First-principles data

With HISS + transition-state theory with a kT/h prefactor, we obtain for an undercoordinated Si atom with three O neighbours near the interface of 4H-SiC/SiO2 on the polar faces of the 4H-SiC (4.6 Å into the amorphous SiO2 from interface 1, the Si face, (0001), of 4H-SiC against SiO2, total charge 0, reaction: Si-Cl + H2O → Si-OH + HCl) (remark: one path at one site in one model; the bonds that change differ from those named; an end point may not be fully relaxed; not checked against measurements) a log10 of the zero-point-corrected forward rate per second (at 125 °C) of -5.0 and a log10 of the zero-point-corrected forward rate per second (at 400 °C) of 2.5.
With r2SCAN + transition-state theory with a kT/h prefactor, we obtain for an oxygen vacancy close to the Si(001)–SiO2 interface in structural model 2 (0.3 Å into the amorphous SiO2 from interface 1, total charge 0, reaction: Si-Si + H2O → Si-OH + H-Si) (remark: one path at one site in one model; the bonds that change differ from those named; not checked against measurements) a log10 of the zero-point-corrected forward rate per second (at 125 °C) of 10.6, a log10 of the zero-point-corrected forward rate per second (at 400 °C) of 11.8, a log10 of the zero-point-corrected reverse rate per second (at 125 °C) of -11.5 and a log10 of the zero-point-corrected reverse rate per second (at 400 °C) of -1.3.